Simulation summary

Calculations on CuK₄CsO₂Se (P4/mmm) (-0.75% [001] uniaxial strain) with HISS yield a calculated Eg of 3.11 eV.
Calculations on Hf2S (P63/mmc) with GW (G0W0@PBEsol) yield a calculated Eg of 0.00 eV.